[r2SCAN+U] manganese(II) orthosilicate olivine: rigidity modulus = 53 GPa, Young's modulus (Y) = 140 GPa [expt.: shear modulus 54.6 GPa (olivine, single crystal, 298 K, Hill average of single-crystal constants, resonance)]
[r2SCAN+U] orthorhombic Mn2V3O8 in #29: rigidity modulus = 47 GPa, Young's modulus (Y) = 128 GPa
[r2SCAN+rVV10] SrAlSiN3 in P21: rigidity modulus = 102 GPa, Young's modulus (Y) = 256 GPa
[r²SCAN] rhombohedral Sr2Au6Ga3 in #167: rigidity modulus = 27 GPa, Young's modulus (Y) = 73 GPa
[r2SCAN+rVV10] triclinic Ag3TeS in #2: rigidity modulus = 10 GPa, Young's modulus (Y) = 27 GPa
[r²SCAN] zinc-blende CdSe in F-43m: rigidity modulus = 15 GPa, Young's modulus (Y) = 42 GPa [expt.: CdSe (F-43m): Young's modulus 53 GPa (film, on GaSb (211)B substrate, nanoindentation); CdSe (P63mc): shear modulus 15.3 GPa]
[r²SCAN] α-SrCN2 in Pnma: rigidity modulus = 17 GPa, Young's modulus (Y) = 47 GPa
[r²SCAN] ZnBeO2 in Pna21: rigidity modulus = 88 GPa, Young's modulus (Y) = 228 GPa
[r²SCAN] monoclinic Cu2CdSiTeS3 in #8: rigidity modulus = 28 GPa, Young's modulus (Y) = 74 GPa
[r2SCAN+U] monoclinic Ba8V7O22 in #12: rigidity modulus = 45 GPa, Young's modulus (Y) = 116 GPa
[r²SCAN] cubic VMnCoGa in #215: rigidity modulus = 96 GPa, Young's modulus (Y) = 217 GPa
[r²SCAN] tetragonal GeMoO4 in #109: rigidity modulus = 120 GPa, Young's modulus (Y) = 310 GPa
[r2SCAN+rVV10] triclinic RbSeS4 in #2: rigidity modulus = 7 GPa, Young's modulus (Y) = 18 GPa
[r2SCAN+rVV10] rhombohedral Ba2CuO2Br in #166: rigidity modulus = 15 GPa, Young's modulus (Y) = 41 GPa
[r²SCAN] tetragonal TiMnPt2 in #123: rigidity modulus = 88 GPa, Young's modulus (Y) = 230 GPa
[r²SCAN] orthorhombic NaCuS2 in #58: rigidity modulus = 17 GPa, Young's modulus (Y) = 45 GPa